Computed values

Task: estimate the DFT-PBEsol result for anatase TiO2 (I41/amd) (+4.5% shear strain between [110] and [001]) (remark: doubtful: the differences between the cells may be largely numerical noise or rounding).
Answer: ε_s 48.5
Measurements on unstrained TiO2 (anatase, I41/amd) find a static permittivity of 31.